Simulation summary

compound, system, theory, remark, result
N vacancy near the heterointerface of Al0.25Ga0.75N grown pseudomorphically on GaN(0001), "in Al0.25Ga0.75N, 6.0 Å from interface 1 (GaN (0001), Ga face, against Al0.25Ga0.75N), 1 Al + 3 Ga neighbours", TASK, one site in one model; the same calculation in HSE06 missed its lab check, "effective electron correlation energy, U_eff, of the defect in charge state +2 -0.34 eV; effective electron correlation energy, U_eff, of the defect in charge state +1 2.86 eV; effective electron correlation energy, U_eff, of the defect in charge state 0 0.17 eV"
interstitial O2 molecule in a-InGaO with In:Ga = 1:2, void-adjacent site whose q = 0 configuration is triplet O2 with neither O metal-bound, HISS, "a learned potential made the glass; not checked against measurements, and a related check on crystals missed; one site in one model", correlation energy U 0.27 eV
an O vacancy near the interface of amorphous Al2O3 on amorphous SiO2, "1.2 Å into the amorphous Al2O3 from interface 1, at a site bonded to 3 Al", DFT-HSE06, one site in one model; a nearby site is lower; a lower state of another sort isn't counted; includes a wider rearrangement of the stack; a lower structure may be missing; this method missed its lab check, "effective electron correlation energy, U_eff, of the defect in charge state +1 -0.40 eV"
substitutional N at the O site in amorphous InGaZnO4 quenched at 270 K/ps, "in place of an O atom that was bonded to two Zn (1.87, 1.98 Å) and two In (2.08, 2.22 Å)", DD-PBE0, "a learned potential made the glass; not checked against measurements, and a related check on crystals missed; a single hole may be bound too weakly; one site in one model; includes a lasting rearrangement of the glass", correlation energy U -0.53 eV
O vacancy near the amorphous HfO2/amorphous InGaZn4O7 interface, "layer: amorphous InGaZn4O7, distance from interface 2: 2.9 Å, bonded atoms: 1 Ga + 3 Zn", DFT-HSE06, one site in one model; a lower structure may be missing; this method missed its lab check, "effective electron correlation energy, U_eff, of the defect in charge state +1 -0.45 eV"
near-interface carbon interstitial in SiO2/4H-SiC(11-20), "interface 1, 4.7 Å inside the a-SiO2, the +2 charge state binding to 2 O and 1 Si, the -2 state to 1 O and 2 Si", DFT-r2SCAN, one site in one model; includes a wider rearrangement of the stack; the defect moves or rebonds away from this site; not converged with the cell's size; the same calculation in HSE06 missed its lab check, "effective electron correlation energy, U_eff, of the defect in charge state +1 -1.41 eV; effective electron correlation energy, U_eff, of the defect in charge state 0 1.81 eV"
N on O's site in amorphous In-Zn oxide (In:Zn = 2:1), "at an O site originally bonded to Zn at 2.07 Å, Zn at 2.10 Å, In at 2.17 Å, In at 2.32 Å", DD-PBE0, "a learned potential made the glass; not checked against measurements, and a related check on crystals missed; a single hole may be bound too weakly; one site in one model", correlation energy U -0.01 eV
interstitial H atom close to the interface of HfO2/SiO2 with Si0.75Ge0.25(001) pseudomorphically strained to Si, "1.6 Å into the amorphous SiO2 from interface 1, the upper (001) face of Si0.75Ge0.25 against SiO2, bonded to 1 O at charge +1, bonded to 1 Si at charge -1", HISS, one site in one model; a lower state of another sort isn't counted; its depth differs with its charge; the same calculation in HSE06 missed its lab check, "effective electron correlation energy, U_eff, of the defect in charge state 0 -2.49 eV"
O-site N in amorphous In-Ga mixed oxide ([In]:[Ga] = 1:1), "on a threefold-coordinated O site with Ga (1.84, 1.85 Å) and In (2.18 Å) neighbors in the pristine host", DFT-r2SCAN, "a learned potential made the glass; not checked against measurements, and a related check on crystals missed; a single hole may be bound too weakly; one site in one model", correlation energy U 0.76 eV
a-Ga-Zn-O (Ga:Zn = 2:1) containing an O_i defect, "site that at defect charge 0 hosts a peroxo group, with two O–Ga bonds of 2.06 and 2.22 Å from one O and two of 1.95 and 2.08 Å from the other", DFT-r2SCAN, "a learned potential made the glass; not checked against measurements, and a related check on crystals missed; a single hole may be bound too weakly; one site in one model", correlation energy U 0.12 eV
near-interface Ga dangling bond with three N back-bonds at Al2SiO5/GaN(0001), "at a depth of 0.8 Å in GaN, measured from interface 1 between its Ga face (0001) and Al2SiO5", HISS, one site in one model; the same calculation in HSE06 failed its lab check on Si and SiC, "effective electron correlation energy, U_eff, of the defect in charge state 0 0.72 eV"
N_O defect in a-In-Ga-Zn-O with a cation ratio of In:Ga:Zn = 3:2:1, "oxygen site, original nearest neighbors: Ga 1.84 Å, In 2.08 Å, In 2.11 Å", HISS, "a learned potential made the glass; not checked against measurements, and a related check on crystals missed; a single hole may be bound too weakly; one site in one model", correlation energy U 0.61 eV
an interstitial O2 molecule in amorphous In-Ga-Zn oxide (In:Ga:Zn = 1:3:6), "at a site beside a void where it rests at charge 0 as a triplet O2 molecule, with O bonded to Zn at 2.32 Å, and O bonded to no metal", DD-PBE0, "a learned potential made the glass; not checked against measurements, and a related check on crystals missed; one site in one model; includes a lasting rearrangement of the glass", correlation energy U 0.50 eV
an N vacancy near the interface of Si3N4 on the polar faces of Al0.25Ga0.75N, "3.3 Å into the Al0.25Ga0.75N from interface 2, the N face, (000-1), of Al0.25Ga0.75N against Si3N4, at a site bonded to 1 Al + 3 Ga", DFT-r2SCAN, one site in one model; the same calculation in HSE06 missed its lab check, "effective electron correlation energy, U_eff, of the defect in charge state +1 2.31 eV; effective electron correlation energy, U_eff, of the defect in charge state 0 -0.50 eV; effective electron correlation energy, U_eff, of the defect in charge state -1 1.52 eV"
near-interface V_O in a Hf0.5Zr0.5O2/SiO2/Si(001) heterostructure, "3.7 Å into the amorphous Hf0.5Zr0.5O2 from interface 3, the second interface of SiO2 with Hf0.5Zr0.5O2, at a site bonded to 2 Hf + 1 Zr", DFT-r2SCAN, one site in one model; not converged with the cell's size; a lower structure may be missing; the same calculation in HSE06 missed its lab check, "effective electron correlation energy, U_eff, of the defect in charge state +1 0.02 eV"
interstitial H near the interface of Si3N4 on the polar faces of GaN, "2.5 Å into the amorphous Si3N4 from interface 2, the N face, (000-1), of GaN against Si3N4, bonded to 1 N at charge +1, bonded to 1 Si at charge -1", DFT-r2SCAN, "one site in one model; the H stays a proton, with its electrons on the stack's own atoms; its depth differs with its charge; the same calculation in HSE06 missed its lab check", "effective electron correlation energy, U_eff, of the defect in charge state 0 -1.48 eV"
interstitial H near the interface of pseudomorphic Si on Si0.75Ge0.25(001), "1.3 Å into the Si from interface 1, bonded to 2 Si at charge +1, bonded to 1 Si at charge -1", TASK, one site in one model; the same calculation in HSE06 missed its lab check, "effective electron correlation energy, U_eff, of the defect in charge state 0 -0.10 eV"
vacant oxygen site near the boundary between amorphous Al2O3 and the (-201) face of β-phase Ga2O3, "3.1 Å into the β-Ga2O3 from interface 2, at a site bonded to 3 Ga", DFT-r2SCAN, one site in one model; the same calculation in HSE06 missed its lab check, "effective electron correlation energy, U_eff, of the defect in charge state +1 -0.36 eV"
an O vacancy near the interface of amorphous SiO2 on amorphous InGaZnO4 (model 2), "5.7 Å into the amorphous SiO2 from interface 1, at a site bonded to 2 Si", TASK, one site in one model; the same calculation in HSE06 missed its lab check, "effective electron correlation energy, U_eff, of the defect in charge state +1 -2.68 eV"
self-trapped holes (a peroxide at charge +2) in amorphous In-Ga-Zn oxide (In:Ga:Zn = 1:3:2), "on atoms within a few Å of an O site at the top of the valence band, originally bonded to Ga at 1.82 Å, Zn at 1.91 Å, Zn at 2.07 Å", DD-PBE0, "a learned potential made the glass; not checked against measurements, and a related check on crystals missed; a single hole may be bound too weakly; one site in one model", correlation energy U -0.92 eV
interstitial oxygen near the interface between amorphous Al2O3 and the underlying amorphous InGaZnO4, "0.8 Å into the amorphous InGaZnO4 from interface 1, bonded to 1 O at charge +2, bonded to 1 Al + 1 Ga + 1 Zn at charge -2", HISS, one site in one model; includes a wider rearrangement of the stack; the defect moves or rebonds away from this site; not converged with the cell's size; the same calculation in HSE06 missed its lab check, "effective electron correlation energy, U_eff, of the defect in charge state 0 0.69 eV; effective electron correlation energy, U_eff, of the defect in charge state -1 -1.71 eV"
"self-trapped hole center in a-In2O3 (peroxide configuration, q = +2)", "on atoms no more than a few Å from an O site at the VB top that originally had 2.06 Å, 2.10 Å and 2.12 Å bonds to In", HSE06 (relaxed in HSE06), "a learned potential made the glass; not checked against measurements, and a related check on crystals missed; one site in one model; includes a lasting rearrangement of the glass", correlation energy U 0.00 eV
Si dangling bond (backed by three Si) near the interface of HfO2/nitrided SiO2 on Si(001), "1.1 Å deep in Si, interface 1, top SiO2/Si(001) interface", TASK, one site in one model; the same calculation in HSE06 failed its lab check, "effective electron correlation energy, U_eff, of the defect in charge state 0 0.29 eV"
interstitial O2 molecule in 5:1:3 amorphous In-Ga-Zn oxide (ratio In:Ga:Zn), "adjacent to a void, where the charge 0 state is a triplet O2 molecule with one O bound to In (2.59 Å) and one bound to no metal", DD-PBE0, "a learned potential made the glass; not checked against measurements, and a related check on crystals missed; one site in one model", correlation energy U 0.59 eV